According to rev-vdW-DF2, the reaction Ru(C6H6)(chd)* → Ru(cyclo[CCHCHCHCHCH])(chd)* + H* on Ru(0001) precovered with 7.5 H per nm² (1.59 nm² cell, chd: 1,3-cyclohexadiene) has a C-H bond length in the transition state (breaking bond) of 1.55 Å, a ν_imag of the transition state (magnitude, slab frozen) of 826 cm-1, a q_Bader(ads) at the TS of -0.13 e and a ZPE difference between transition state and initial state of -0.15 eV. At the rev-vdW-DF2 level, *CH3CHCHC → *CH3CCHC + *H on the Ni/Si-terminated NiSi(111) facet shows a C-H bond length in the transition state (breaking bond) of 1.51 Å, a ν_imag of the transition state (magnitude, slab frozen) of 903 cm-1, a q_Bader(ads) at the TS of -2.18 e and a ZPE difference between transition state and initial state of -0.18 eV.